beta-Si3N4 [P63/m], As on Si's site, net spin 1 μB at charge 0 and 0 μB at charge -1, in a metastable form at charge -1 by r2SCAN (remark: one charge is never the lowest (negative U); such values missed their lab check) => energy released on relaxing charge state 0 from the equilibrium geometry of charge state -1 to its own 1.33 eV, energy released on relaxing charge state -1 from the equilibrium geometry of charge state 0 to its own 1.17 eV
alpha-quartz SiO2 [P3_221], Si-site Mg (Mg(Si)), net spin moment: 1 μB for charge +1, 0 μB for charge 0 by DD-r2SCAN (remark: it has rearranged away from the named sites; the same atoms are lower as another defect; such values missed their lab check) => energy released on relaxing charge state +1 from the equilibrium geometry of charge state 0 to its own 1.66 eV, Huang–Rhys factor S for relaxation in charge state +1 from the geometry of charge state 0 46, accepting-mode phonon energy ħΩ for charge state +1, along the +1/0 configuration coordinate 31 meV, energy released on relaxing charge state 0 from the equilibrium geometry of charge state +1 to its own 1.80 eV, Huang–Rhys factor S for relaxation in charge state 0 from the geometry of charge state +1 44, accepting-mode phonon energy ħΩ for charge state 0, along the +1/0 configuration coordinate 35 meV
A-type La2O3, La-site Zr (Zr(La)), spin magnetic moments of 0 and 1 μB in charge states +1 and 0, respectively, metastable in charge state +1 by HISS (remark: from an extrapolated curve; such values missed their lab check) => energy released on relaxing charge state 0 from the equilibrium geometry of charge state +1 to its own 1.08 eV, Huang–Rhys factor S for relaxation in charge state 0 from the geometry of charge state +1 31
diamond cubic Si [Fd-3m], Pd on Si's site, net spin 1 μB at charge +1 and 0 μB at charge 0 by HISS (remark: the spin is unsure; a lower electronic state was found; such values missed their lab check) => energy released on relaxing charge state +1 from the equilibrium geometry of charge state 0 to its own 0.20 eV, Huang–Rhys factor S for relaxation in charge state +1 from the geometry of charge state 0 14, accepting-mode phonon energy ħΩ for charge state +1, along the +1/0 configuration coordinate 15 meV, energy released on relaxing charge state 0 from the equilibrium geometry of charge state +1 to its own 0.21 eV, Huang–Rhys factor S for relaxation in charge state 0 from the geometry of charge state +1 11, accepting-mode phonon energy ħΩ for charge state 0, along the +1/0 configuration coordinate 19 meV
m-HfO2, Ag in an interstitial position (Ag(i)), net spin moment: 1 μB for charge 0, 0 μB for charge -1 by HSE06 (remark: one charge is never the lowest (negative U); such values missed their lab check) => energy released on relaxing charge state 0 from the equilibrium geometry of charge state -1 to its own 1.44 eV, energy released on relaxing charge state -1 from the equilibrium geometry of charge state 0 to its own 1.04 eV
wurtzite AlN [P63mc], interstitial C, net spin 1 μB at charge -1 and 0 μB at charge -2, in a metastable form at charge -1 by HSE06 (remark: such values missed their lab check) => energy released on relaxing charge state -1 from the equilibrium geometry of charge state -2 to its own 0.94 eV, Huang–Rhys factor S for relaxation in charge state -1 from the geometry of charge state -2 13, accepting-mode phonon energy ħΩ for charge state -1, along the -1/-2 configuration coordinate 66 meV, energy released on relaxing charge state -2 from the equilibrium geometry of charge state -1 to its own 0.95 eV, Huang–Rhys factor S for relaxation in charge state -2 from the geometry of charge state -1 13, accepting-mode phonon energy ħΩ for charge state -2, along the -1/-2 configuration coordinate 65 meV
alpha-Al2O3 [R-3c], vacancy of O, net spin 0 μB at charge 0 and 1 μB at charge -1 by DD-r2SCAN (remark: one charge is never the lowest (negative U); from an extrapolated curve; such values missed their lab check) => energy released on relaxing charge state -1 from the equilibrium geometry of charge state 0 to its own 1.70 eV, Huang–Rhys factor S for relaxation in charge state -1 from the geometry of charge state 0 39
InP, missing In atom (V(In)), net spin moment: 1 μB for charge -2, 0 μB for charge -3 by HISS (remark: such values missed their lab check) => energy released on relaxing charge state -2 from the equilibrium geometry of charge state -3 to its own 0.40 eV, Huang–Rhys factor S for relaxation in charge state -2 from the geometry of charge state -3 29, accepting-mode phonon energy ħΩ for charge state -2, along the -2/-3 configuration coordinate 13 meV, energy released on relaxing charge state -3 from the equilibrium geometry of charge state -2 to its own 0.49 eV, Huang–Rhys factor S for relaxation in charge state -3 from the geometry of charge state -2 35, accepting-mode phonon energy ħΩ for charge state -3, along the -2/-3 configuration coordinate 13 meV
4H-SiC, Si-site Mg (Mg(Si)), Si(k) site, total magnetization 1 μ_B (q = -1) and 0 μ_B (q = -2) by DD-r2SCAN (remark: such values missed their lab check) => energy released on relaxing charge state -1 from the equilibrium geometry of charge state -2 to its own 0.36 eV, Huang–Rhys factor S for relaxation in charge state -1 from the geometry of charge state -2 5.1, accepting-mode phonon energy ħΩ for charge state -1, along the -1/-2 configuration coordinate 62 meV, energy released on relaxing charge state -2 from the equilibrium geometry of charge state -1 to its own 0.43 eV, Huang–Rhys factor S for relaxation in charge state -2 from the geometry of charge state -1 5.6, accepting-mode phonon energy ħΩ for charge state -2, along the -1/-2 configuration coordinate 70 meV
GaN, Ga-site Ta (Ta(Ga)), net spin moment: 0 μB for charge +2, 1 μB for charge +1 by HSE06 (remark: from an extrapolated curve; such values missed their lab check) => energy released on relaxing charge state +1 from the equilibrium geometry of charge state +2 to its own 0.61 eV, Huang–Rhys factor S for relaxation in charge state +1 from the geometry of charge state +2 15
beta-Ga2O3 [C2/m], missing O atom (V(O)), O site with 3 Ga ligands, mean bond length 1.91 Å, net spin moment 0 μB when the charge is +2 and 1 μB when it is +1, metastable geometry at charge +2 by HSE06 (remark: one charge is never the lowest (negative U); such values missed their lab check) => energy released on relaxing charge state +2 from the equilibrium geometry of charge state +1 to its own 1.84 eV
monoclinic ZrO2, Zr-site Cr (Cr(Zr)), net spin moment: 2 μB for charge 0, 3 μB for charge -1 by DD-r2SCAN (remark: such values missed their lab check) => energy released on relaxing charge state 0 from the equilibrium geometry of charge state -1 to its own 1.11 eV, Huang–Rhys factor S for relaxation in charge state 0 from the geometry of charge state -1 21, accepting-mode phonon energy ħΩ for charge state 0, along the 0/-1 configuration coordinate 46 meV, energy released on relaxing charge state -1 from the equilibrium geometry of charge state 0 to its own 1.34 eV, Huang–Rhys factor S for relaxation in charge state -1 from the geometry of charge state 0 27, accepting-mode phonon energy ħΩ for charge state -1, along the 0/-1 configuration coordinate 44 meV
C [Fd-3m], substitutional Os (Os(C)), net spin moment: 0 μB for charge 0, 1 μB for charge -1 by HSE06 (remark: such values missed their lab check) => energy released on relaxing charge state 0 from the equilibrium geometry of charge state -1 to its own 0.34 eV, Huang–Rhys factor S for relaxation in charge state 0 from the geometry of charge state -1 12, accepting-mode phonon energy ħΩ for charge state 0, along the 0/-1 configuration coordinate 28 meV, energy released on relaxing charge state -1 from the equilibrium geometry of charge state 0 to its own 0.24 eV, Huang–Rhys factor S for relaxation in charge state -1 from the geometry of charge state 0 10, accepting-mode phonon energy ħΩ for charge state -1, along the 0/-1 configuration coordinate 23 meV
InGaZnO4 [P2/m], Ga-site Pt (Pt(Ga)), cation-ordered structure, total magnetic moment 0 μB for q = +1 and 1 μB for q = 0 by HSE06 (remark: such values missed their lab check) => energy released on relaxing charge state +1 from the equilibrium geometry of charge state 0 to its own 1.08 eV, Huang–Rhys factor S for relaxation in charge state +1 from the geometry of charge state 0 23, accepting-mode phonon energy ħΩ for charge state +1, along the +1/0 configuration coordinate 42 meV, energy released on relaxing charge state 0 from the equilibrium geometry of charge state +1 to its own 1.11 eV, Huang–Rhys factor S for relaxation in charge state 0 from the geometry of charge state +1 27, accepting-mode phonon energy ħΩ for charge state 0, along the +1/0 configuration coordinate 36 meV
HfZrO4 [Pc], missing O atom (V(O)), O position, neighbour shell 2 Hf + 2 Zr averaging 2.19 Å, spin moment 0 μB at q = 0, 1 μB at q = -1, metastable at q = 0 by HSE06 (remark: such values missed their lab check) => energy released on relaxing charge state 0 from the equilibrium geometry of charge state -1 to its own 0.85 eV, Huang–Rhys factor S for relaxation in charge state 0 from the geometry of charge state -1 21, accepting-mode phonon energy ħΩ for charge state 0, along the 0/-1 configuration coordinate 31 meV, accepting-mode phonon energy ħΩ for charge state -1, along the 0/-1 configuration coordinate 30 meV
wurtzite ZnO [P63mc], N on O's site, net spin 2 μB at charge +1 and 1 μB at charge 0 by HSE06 (remark: one charge is never the lowest (negative U); such values missed their lab check) => energy released on relaxing charge state +1 from the equilibrium geometry of charge state 0 to its own 0.56 eV, Huang–Rhys factor S for relaxation in charge state +1 from the geometry of charge state 0 23, accepting-mode phonon energy ħΩ for charge state +1, along the +1/0 configuration coordinate 17 meV, energy released on relaxing charge state 0 from the equilibrium geometry of charge state +1 to its own 0.82 eV, Huang–Rhys factor S for relaxation in charge state 0 from the geometry of charge state +1 28, accepting-mode phonon energy ħΩ for charge state 0, along the +1/0 configuration coordinate 24 meV